Formula	Space group	Case	Theory	Remark	Result
bare Mo(110)	-	reaction MoO2Cl2 → MoO2Cl* + Cl* at a full inhibitor layer of butyl(dimethylamino)dimethylsilane (bound by SiMe2(nBu)(NMe2) → SiC8H20N* + ½ H2; 2.0 per nm²), less one molecule per cell,, 1.54 nm² cell, gas at 10 Pa	transition-state theory on rev-vdW-DF2//r2SCAN+rVV10	not checked against measurements; an upper limit; with estimated vibrations	log10 of the net rate per site in s⁻¹, ignoring competing reactions (250 °C) 4.2; log10 of the net rate per site in s⁻¹, ignoring competing reactions (400 °C) 4.2; log10 of the net rate per site in s⁻¹, ignoring competing reactions (550 °C) 4.1
amorphous InGaZnO4 of low density (5.53 g/cm³)	-	O atom (bonded to 2 In and 1 Ga; 3.55 Å from the defect) at interstitial H (charge +1; as a hydroxyl; nearest metals Ga at 2.5 Å, In at 2.7 Å, In at 2.7 Å, In at 2.8 Å and Zn at 3.1 Å)	LAK on r2SCAN geometries	such values missed their lab check; a learned potential made the glass	quadrupole coupling C_Q of ¹⁷O 4.21 MHz
single Ga impurity atom in a borosilicate glass of composition four B to 15 Si	-	lowest-energy site per supercell, averaged over supercells	r2SCAN+rVV10 on r2SCAN geometries	not checked against measurements; the glass is a bond-switching model	transition level above valence band (+1/0) 4.52 eV
SiO2 on the (001) surface of Si0.75Ge0.25 constrained in plane to the silicon lattice	-	Si atom (bonded to 3 O at 1.64 to 1.66 Å and 1 Si at 2.51 Å; 1.3 Å from the defect's centre; 3.7 Å into the amorphous SiO2 from the interface) at an O vacancy (charge 0; 4.5 Å into the amorphous SiO2 from the interface) in a stack	HSE06 ΔSCF	atoms' shifts narrowly missed their lab check; one small model of the interface; the alloy is an ordered stand-in; the frozen core made Si's shifts 12% too large in test molecules; includes this model's interface dipole	core-level Si 2p binding-energy shift (relative to the mean line inside the Si0.75Ge0.25 without the defect) 3.92 eV
gaseous TiF2(NH2)	-	name: amidodifluorotitanium	ωB97X-D3(BJ)	-	zero-point energy 0.788 eV; lowest harmonic wavenumber 127 cm-1; highest harmonic wavenumber 3658 cm-1
(2×1)-reconstructed Si(100) carrying one H on every dimer atom	-	etch step (*Si)2(*SiH)SiF + HF(g) + HF(g) → (*Si)2SiF2 + *SiH2 + HF(g) (HF breaking the Si-Si dimer bond, with a second HF as the proton's relay), 1.18 nm² surface cell	ωB97M-V//r2SCAN+rVV10 with a CCSD(T) cluster correction	r2SCAN+rVV10 missed its lab check on barriers	activation barrier (from the adsorbed state) 1.80 eV; transition-state energy (relative to the separated reactants) 1.18 eV
amorphous In-Ga-Zn-O (In:Ga:Zn = 2:1:1)	-	In atom (bonded to 5 O; to 6 O without the defect; 2.46 Å from the defect) at an O vacancy holding one H (charge -1; as H on metal; the missing O was bonded to 2 In and 2 Zn; nearest metals Zn at 1.5 Å, Zn at 2.1 Å, In at 2.5 Å, In at 2.5 Å and In at 2.9 Å)	LAK on r2SCAN geometries	such values missed their lab check, which had only other elements; a learned potential made the glass; it may ionize in a larger cell; metals trap two of the electrons, and in HSE06 such forms are almost never as stable as charge +1; includes a lasting rearrangement of the glass	quadrupole coupling C_Q of ¹¹⁵In 230 MHz
vacuum-separated Hf0.5Zr0.5O2 (101) slab containing 8 cation planes and constructed from the non-centrosymmetric orthorhombic structure (space group Pca2_1)	-	polar axis c, Hf and Zr in alternate planes, at -1.5% biaxial strain, with 1 × (OH⁻ added on the positive face and H⁺ added on the negative face) per 36 Å² cell	r2SCAN+rVV10	not checked against measurements; sensitive to the arrangement of H; the k-mesh can miss a band edge	ionisation energy (polarization's positive face) 6.20 eV; ionisation energy (polarization's negative face) 6.16 eV; electron affinity (polarization's positive face) 1.93 eV; electron affinity (polarization's negative face) 1.89 eV; calculated band gap (counting any surface states) 4.27 eV
GaAs (110) surface, bare before adsorption, with 1.5 × 10¹⁴ Cl atoms/cm² adsorbed	-	1.35 nm² surface cell	r2SCAN+rVV10	-	mean Bader charge before the modification (surface As bonded to 1 Cl of the added atoms) -0.63 e; mean Bader charge after the modification (surface As bonded to 1 Cl of the added atoms) -0.10 e; mean length of the intact back bonds to Ga before the modification (surface As bonded to 1 Cl of the added atoms) 2.435 Å; mean length of the intact back bonds to Ga after the modification (surface As bonded to 1 Cl of the added atoms) 2.488 Å
HCl* on the Ni-terminated δ-Ni2Si(100) surface (axes b < a < c)	-	-	detailed balance with unit sticking on r2SCAN+rVV10//rev-vdW-DF2	the same calculation in rev-vdW-DF2 missed its lab check on binding energies; some starts fell apart, so it may be short-lived	log10 of the desorption rate constant in s⁻¹ (200 °C) 8.3; log10 of the desorption rate constant in s⁻¹ (300 °C) 9.2; log10 of the desorption rate constant in s⁻¹ (400 °C) 9.9
tantalum(IV) carbide (TaC)	Fm-3m	Co in solid solution, chemical-potential range limited by precipitation of the pure elements or by vacancies forming spontaneously, without other compounds as competing phases	optB86b-vdW on r2SCAN geometries	the same calculation in r2SCAN missed its lab check	equilibrium activation energy of diffusion by Ta vacancies, from its most stable site (Ta-rich) 7.66 eV; equilibrium activation energy of diffusion by C vacancies, from its most stable site (Ta-rich) 2.50 eV; equilibrium activation energy of diffusion by Ta vacancies, from its most stable site (C-rich) 6.58 eV; equilibrium activation energy of diffusion by C vacancies, from its most stable site (C-rich) 3.81 eV
an isolated pair of neutral Si and Rb atoms	-	lowest electronic state found, the interaction energy over the bare nuclei's repulsion	scalar-relativistic r2SCAN	not checked against measurements	screening function (1.1 Å apart) 0.0114; screening function (1.2 Å apart) 0.00847; screening function (1.3 Å apart) 0.00624; screening function (1.4 Å apart) 0.00457; screening function (1.5 Å apart) 0.00335; screening function (1.6 Å apart) 0.00246